{"formula": "monoclinic ZrO2", "case": "nearest-neighbor Ga_Zr–V_O pair, O site (3 × Zr, 2.05–2.16 Å), q = -3", "xc": "r²SCAN", "remark": "such values missed their lab check, which had only other elements", "Zr 3d binding energy shift relative to defect-free bulk in the initial-state approximation (single atom 2.7 Å from the defect centre) [eV]": -0.86, "Zr 3d binding energy shift relative to defect-free bulk in the initial-state approximation (single atom 2.9 Å from the defect centre) [eV]": -1.00, "Zr 3d binding energy shift relative to defect-free bulk in the initial-state approximation (single atom 3.7 Å from the defect centre) [eV]": -0.80}